Ir1 Ni1 Pt2 Si4 in Pm; GGA-PBEsol; enthalpy of formation: -0.72 eV per atom
Co5 Ge4 Ni3 in Pmm2; GGA-PBEsol; enthalpy of formation: -0.23 eV per atom